First-principles data

Hf5S8 (R-3m, no. 166) / r2SCAN meta-GGA / volume 20.4 Å3/atom
NaLa5S8 (I-4, no. 82) / r²SCAN+rVV10 / magnetic moment per atom 0.00 μB per atom